DFT results

r2SCAN ΔSCF on r2SCAN+rVV10 geometries run on hydroxylated wurtzite ZnO(0001), with 5.6 bridging OH per nm², surface O atom (bonded to H and 2 Zn; accepting an H bond from O; 0.2 Å above the adsorbate-free surface's top heavy atom) beside the adsorbed product of the step O-ZnEt* + H2O2 → O-Zn(OEt)* + H2O (earlier: ZnEt2 binds at O-H and loses Et as C2H6), coverage 0.92 per nm² (remark: its lab check passed, but had no case like this; the slab has an unscreened polarization field; the slab's own field lowers the top's lines by roughly 0.2 eV against the substrate's; the product may have lower forms) finished: O 1s BE (vs. E_vac of the adsorbate-free surface, one-point calibration to experiment) = 534.52 eV, O 1s relative binding energy (substrate line set to zero) = 1.24 eV, initial-state term of ΔEB(O 1s) relative to the substrate line = 0.18 eV
PBEsol ΔSCF on r2SCAN+rVV10 geometries run on pristine (101) facet of anatase TiO2, O atom (bonded to C) of intact adsorbed CoCp(CO)2, coverage = 0.86/nm2 (remark: its lab check passed, but had no case like this) finished: O 1s BE (vs. E_vac of the adsorbate-free surface, one-point calibration to experiment) = 538.86 eV, O 1s relative binding energy (substrate line set to zero) = 3.19 eV
RPBE ΔSCF on r2SCAN+rVV10 geometries run on Pd(111) (clean surface), O atom (bonded to H and C, and to Pd of the surface) of intact adsorbed MeOH, coverage = 0.95/nm2 finished: EB(O 1s) (EF = 0, calibrated to one experimental line) = 532.59 eV
PBEsol ΔSCF on r2SCAN+rVV10 geometries run on non-crystalline Al2O3 carrying 7.2 OH per nm² of surface, O atom (in a molecule with no bond to the surface; bonded to C; one of 3 alike) of intact adsorbed tricarbonyl(1,3-cyclohexadiene)ruthenium, coverage = 0.90/nm2 (remark: its lab check passed, but had no case like this; one small patch, and a learned potential made the glass; the surface is metastable, as it has a lower form) finished: O 1s BE (vs. E_vac of the adsorbate-free surface, one-point calibration to experiment) = 538.88 eV, O 1s relative binding energy (substrate line set to zero) = 2.83 eV
PBEsol ΔSCF on r2SCAN+rVV10 geometries run on bare (11-20) face of 4H-SiC, O atom (bonded to H and C) of intact adsorbed acetic acid, coverage = 0.93/nm2 (remark: at best metastable, as a reacted form is lower) finished: O 1s BE (vs. E_vac of the adsorbate-free surface, one-point calibration to experiment) = 537.92 eV
HSE06 ΔSCF on r2SCAN+rVV10 geometries run on hydroxylated hexagonal La2O3(0001) (10.0 OH/nm²), surface O atom (bonded to H and 3 La; 0.3 Å below the adsorbate-free surface's top heavy atom) beside the adsorbed product of the step O-H* + TaCl5 → O-TaCl4* + HCl, coverage = 0.83/nm2 (remark: its lab check passed, but had no case like this; one of several forms of this termination; the surface is metastable, as it has a lower form; the product may have lower forms; a little less sure, as it converged slowly) finished: O 1s BE (vs. E_vac of the adsorbate-free surface, one-point calibration to experiment) = 534.14 eV
LAK ΔSCF on r2SCAN geometries run on amorphous ZrO2 MIM capacitor with Pt(111) electrodes, mean line of the regular O atoms 3 to 5.5 Å from the metal in the amorphous ZrO2 in a stack (remark: one small model of the interface; the oxide's binding energies are probably too high) finished: O 1s core-electron binding energy (CEBE) from the Fermi level, with one-line calibration to experiment = 529.13 eV
PBEsol ΔSCF on r2SCAN geometries run on amorphous Al2O3 film with Mo(110) top and bottom electrodes and 6.2 × 10¹⁴ cm⁻² of extra oxygen, O atom (bonded to 1 Al at 1.77 Å and 3 Mo at 2.08 to 2.22 Å; 3.2 Å from the defect's centre; 1.3 Å outside the electrode's outer plane) at C on O's site (0.9 Å outside the electrode's outer plane) in a stack (remark: atoms' shifts narrowly missed their lab check; one small model of the interface; the stack has a lower, rebuilt form; includes a wider rearrangement of the stack; atoms move off their sites; the oxide's binding energies are probably too high) finished: O 1s core-electron binding energy (CEBE) from the Fermi level, with one-line calibration to experiment = 531.42 eV
HSE06 ΔSCF on r2SCAN+rVV10 geometries run on SiO2(101) (α-cristobalite, single SiOH: 4.9 nm⁻²), surface O atom (bonded to Si, and to Hf of the adsorbate; 0.3 Å below the adsorbate-free surface's top heavy atom) beside the adsorbed product of the step O-Hf(NEtMe)3* + H2S → O-Hf(NEtMe)2(SH)* + HNEtMe (earlier: Hf(NEtMe)4 binds at O-H and loses NEtMe as HNEtMe), coverage = 0.61/nm2 (remark: its lab check passed, but had no case like this; the product may have lower forms) finished: O 1s BE (vs. E_vac of the adsorbate-free surface, one-point calibration to experiment) = 536.35 eV, O 1s relative binding energy (substrate line set to zero) = -1.60 eV
PBEsol ΔSCF on r2SCAN+rVV10 geometries run on fluorinated bixbyite Y2O3(111), with 3.1 bridging F per nm², O atom (in CHO2; bonded to C, and to 2 Y of the surface) of reacted HCOOH (split into CHO2 (on Y) and H (on O)), coverage 0.52 per nm² (remark: its lab check passed, but had no case like this; other products may be lower) finished: O 1s BE (vs. E_vac of the adsorbate-free surface, one-point calibration to experiment) = 536.95 eV, O 1s relative binding energy (substrate line set to zero) = 2.73 eV
r2SCAN ΔSCF on r2SCAN+rVV10 geometries run on Si0.5Ge0.5(100), with OH on each dimer's Si and H on its Ge, on alternate sides of the row, surface O atom (bonded to H and Si, and to Zn of the adsorbate; 0.1 Å below the adsorbate-free surface's top heavy atom) beside reacted ZnEt2 (split into C2H5Zn (on Ge and O) and C2H5 (on Si)), coverage 0.82 per nm² (remark: its lab check passed, but had no case like this; one random arrangement of the alloy; other products may be lower) finished: O 1s BE (vs. E_vac of the adsorbate-free surface, one-point calibration to experiment) = 537.11 eV
r2SCAN ΔSCF on r2SCAN+rVV10 geometries run on AlN(0001), with OH on three in four of the top Al atoms and H2O on the rest, surface O atom (bonded to H and Al, and to Hf of the adsorbate; donating an H bond to O; 0.1 Å above the adsorbate-free surface's top heavy atom) beside reacted Hf(NMe2)4 (turned into C8H26HfN4 (with H2 from the slab, on O)), coverage 1.00 per nm² (remark: its lab check passed, but had no case like this; the slab has an unscreened polarization field; the surface is metastable, as it has a lower form; the slab's own field lowers the top's lines by roughly 0.55 eV against the substrate's; other products may be lower) finished: O 1s BE (vs. E_vac of the adsorbate-free surface, one-point calibration to experiment) = 537.00 eV
HSE06 ΔSCF on r2SCAN+rVV10 geometries run on non-crystalline InGaZnO4 carrying 6.9 OH per nm² of surface, O atom (in C2H7GaNO; bonded to H and Ga; accepting an H bond from O) of the adsorbed product of the step O-Ga(NMe2)2* + H2O → O-Ga(NMe2)(OH)* + HNMe2 (earlier: Ga(NMe2)3 monomer binds at O-H and loses NMe2 as HNMe2), coverage = 0.86/nm2 (remark: its lab check passed, but had no case like this; one small patch, and a learned potential made the glass; the surface is metastable, as it has a lower form; the product may have lower forms) finished: O 1s BE (vs. E_vac of the adsorbate-free surface, one-point calibration to experiment) = 536.85 eV, O 1s relative binding energy (substrate line set to zero) = 2.31 eV
PBEsol ΔSCF on r2SCAN+rVV10 geometries run on Al(111) (clean surface), O atom (bonded to C, and to Al of the surface) of intact adsorbed hexafluoroacetylacetone (enol), coverage = 0.91/nm2 (remark: its lab check passed, but had no case like this) finished: EB(O 1s) (EF = 0, calibrated to one experimental line) = 531.70 eV
PBEsol ΔSCF on r2SCAN+rVV10 geometries run on pristine In0.5Ga0.5As (110) facet, O atom (bonded to As and Ga of the surface) of adsorbed atomic O, coverage = 0.69/nm2 (remark: its lab check passed, but had no case like this; the alloy is an ordered stand-in; a bond of the surface opens) finished: O 1s BE (vs. E_vac of the adsorbate-free surface, one-point calibration to experiment) = 534.87 eV
HSE06 ΔSCF on r2SCAN+rVV10 geometries run on bare monoclinic ZrO2(-111), surface O atom (bonded to 2 Zr, and to O of the adsorbate; 0.1 Å above the adsorbate-free surface's top heavy atom) beside intact adsorbed O3, coverage 0.75 per nm² (remark: its lab check passed, but had no case like this; less sure, as electrons probably drifted into a level that the hole pulls down) finished: O 1s BE (vs. E_vac of the adsorbate-free surface, one-point calibration to experiment) = 537.44 eV, O 1s relative binding energy (substrate line set to zero) = 2.26 eV
PBEsol ΔSCF on r2SCAN+rVV10 geometries run on fluorinated m-HfO2(-111) at a coverage of 18.3 F atoms nm⁻², O atom (bonded to C and Si; one of 2 alike) of intact adsorbed Si(OEt)4, coverage = 0.76/nm2 (remark: its lab check passed, but had no case like this; the surface is metastable, as it has a lower form; a bond of the surface opens) finished: O 1s BE (vs. E_vac of the adsorbate-free surface, one-point calibration to experiment) = 539.21 eV, O 1s relative binding energy (substrate line set to zero) = 1.38 eV
HSE06 ΔSCF on r2SCAN+rVV10 geometries run on pristine Cu2O (111) facet, surface O atom (bonded to 2 Cu, and to Si of the adsorbate; 0.3 Å above the adsorbate-free surface's top heavy atom) beside reacted SiH4 (split into SiH3 (on Cu and O) and H (on Cu)), coverage = 0.81/nm2 (remark: its lab check passed, but had no case like this; another termination may be more stable; the surface is metastable, as it has a lower form; includes a rearrangement of the slab; other products may be lower) finished: O 1s BE (vs. E_vac of the adsorbate-free surface, one-point calibration to experiment) = 536.17 eV, O 1s relative binding energy (substrate line set to zero) = 0.50 eV
PBEsol ΔSCF on r2SCAN+rVV10 geometries run on bare Mo(110), O atom (bonded to C and Hf, and to Mo of the surface; one of 3 alike) of intact adsorbed Hf(OiPr)4, coverage 0.65 per nm² (remark: its lab check passed, but had no case like this) finished: EB(O 1s) (EF = 0, calibrated to one experimental line) = 531.49 eV
r2SCAN ΔSCF on r2SCAN+rVV10 geometries run on clean β-Si3N4(0001) surface, O atom (bonded to C and Si, and to Si of the surface; O-C 1.49 Å, O-Si 1.85 Å, O-surface Si 1.75 Å) of intact adsorbed Si(OEt)4, coverage = 0.67/nm2 (remark: its lab check passed, but had no case like this; the surface is metastable, as it has a lower form; partly dissociated, with a bond stretched by over 18%) finished: O 1s BE (vs. E_vac of the adsorbate-free surface, one-point calibration to experiment) = 539.17 eV
HSE06 ΔSCF on r2SCAN+rVV10 geometries run on hydroxylated SnO2(110) surface of rutile carrying 4.7 terminal plus 4.7 bridging OH per nm², surface O atom (bonded to H and Sn, and to In of the adsorbate; donating an H bond to O; 0.1 Å above the adsorbate-free surface's top heavy atom) beside the adsorbed product of the step O-InMe2* + H2O → O-InMe(OH)* + CH4 (earlier: InMe3 binds at O-H and loses Me as CH4), coverage = 0.78/nm2 (remark: its lab check passed, but had no case like this; the product may have lower forms) finished: O 1s BE (vs. E_vac of the adsorbate-free surface, one-point calibration to experiment) = 537.43 eV, O 1s relative binding energy (substrate line set to zero) = 1.40 eV
PBEsol ΔSCF on r2SCAN+rVV10 geometries run on pristine MgO (100) facet, surface O atom (bonded to 5 Mg, and to B of the adsorbate; 0.2 Å above the adsorbate-free surface's top heavy atom) beside intact adsorbed BF3, coverage = 0.71/nm2 (remark: its lab check passed, but had no case like this) finished: O 1s BE (vs. E_vac of the adsorbate-free surface, one-point calibration to experiment) = 535.96 eV, O 1s relative binding energy (substrate line set to zero) = 1.92 eV
PBEsol ΔSCF on r2SCAN+rVV10 geometries run on non-crystalline Ta2O5 carrying 4.7 OH per nm² of surface, surface O atom (bonded to 2 Ta, and to Ti of the adsorbate; 2.9 Å below the adsorbate-free surface's top heavy atom) beside the adsorbed product of the step O-Ti(NMe2)3* + H2O → O-Ti(NMe2)2(OH)* + HNMe2 (earlier: Ti(NMe2)4 binds at O-H and loses NMe2 as HNMe2), coverage = 0.79/nm2 (remark: its lab check passed, but had no case like this; one small patch, and a learned potential made the glass; the surface is metastable, as it has a lower form; the product may have lower forms) finished: O 1s BE (vs. E_vac of the adsorbate-free surface, one-point calibration to experiment) = 535.22 eV, O 1s relative binding energy (substrate line set to zero) = -0.12 eV
r2SCAN ΔSCF on r2SCAN+rVV10 geometries run on Ti(0001) (clean surface), O atom (bonded to 6 Ti of the surface) of reacted Mo(CO)6 (split into C4MoO4 (on Ti), C (on Ti), O (on Ti) and CO (on Ti)), coverage = 0.84/nm2 (remark: its lab check passed, but had no case like this; other products may be lower) finished: EB(O 1s) (EF = 0, calibrated to one experimental line) = 531.83 eV